ZnPdPtTi [I-4m2] / r²SCAN / theoretical Eg 0.00 eV
CsRbInGaO4 [I-4], at 9 GPa / optB88-vdW / theoretical Eg 2.46 eV